trigonal Ga$_2$AlAs$_3$ [P3m1, No. 156] | PBE | unit cell dimension a 4.063 Å | c-axis length 9.944 Å | mass density 4.569 g/cc | average nearest-neighbor distance 2.485 Å
monoclinic AlBP$_2$ [C2/m, No. 12] | PBE | unit cell dimension a 10.85 Å | unit-cell parameter b 3.273 Å | c-axis length 7.234 Å | mass density 2.807 g/cc | average nearest-neighbor distance 2.008 Å | β angle of the conventional unit cell 113.3 °
cubic K$_4$SnS$_4$ [P$\bar{4}$3m, No. 215] | PBEsol | unit cell dimension a 6.450 Å | mass density 2.496 g/cc | average nearest-neighbor distance 2.756 Å
rutile RuO$_2$, -1.2% (001) biaxial strain | PBEsol | unit cell dimension a 4.415 Å | c-axis length 3.121 Å | mass density 7.266 g/cc | average nearest-neighbor distance 1.919 Å | shortest O–neighbor distance in the first coordination shell 1.919 Å | maximum first-shell bond length around oxygen 1.970 Å; vs experimental value: unstrained RuO2 (P42/mnm): density 7.05 g/cm³; unstrained RuO2 (tetragonal, P42/mnm): a = 4.51, c = 3.11 Å